Calculated properties

Sc6AsP3S2 (C2/m) was studied in r2SCAN, where its n(Sc 3d) per atom summed over filled states equals 1.8, its mean energy of the filled scandium 3d states measured from the Fermi level equals -3.40 eV, its n(As 4s) per atom summed over filled states equals 1.6, its mean energy of the filled arsenic 4s states measured from the Fermi level equals -11.33 eV, its n(As 4p) per atom summed over filled states equals 4.1 and its mean energy of the filled arsenic 4p states measured from the Fermi level equals -3.14 eV.